When Au4Mg3 in No. 71 is calculated with SevenNet-l3i5 (machine-learned potential), the lowest optical phonon at the zone centre (negative if imaginary) is 42.40 cm⁻¹.
When BaCaCo2Si2 in P4mm is calculated with MACE-MPA-0 (machine-learned potential) (remark: doubtful: it relaxed to a cell whose proportions differ from the given one's by over 8%), the lowest optical phonon at the zone centre (negative if imaginary) is 81.37 cm⁻¹.